Computed values

Compound & Symmetry & Method & Shear modulus [GPa] & Young's modulus [GPa] \\
\hline
Sr$_2$Au$_3$Cd$_5$ & Ibam & r2SCAN & 7 & 21 \\